PBEsol run on Ru self-diffusion along the coincidence interface of Ru(0001) with β-Si3N4(0001), matched at 25:3 surface cells, rotated by 30°, Si3N4 strained by 2.6% and 2.6% (remark: the same calculation in r2SCAN missed its lab check; an idealized interface) finished: migration barrier of the Ru vacancy (along [2-1-10]) = 2.20 eV, migration barrier of the Ru vacancy (along [01-10]) = 2.20 eV